At the HSE12s level, a (110) slab of Zn3S2Se in Cmc21 (11.3 Å thick film) shows a calculated band gap of 3.52 eV.